compound & space group & case & functional & result & experiment \\
\hline
RhCa$_{2}$BaO$_{5}$ & #71 & - & r2SCAN & shear modulus 73 GPa; Young's modulus 185 GPa & - \\
Al$_{2}$MgO$_{4}$ & #160 & temperature: 300 & HSE06 & lattice thermal conductivity along c at 300 K by the Boltzmann equation in HSE06 25.88 W/(m K) & Al2MgO4 (spinel, Fd-3m): thermal conductivity = 14.6 W/(m K) (298 K) \\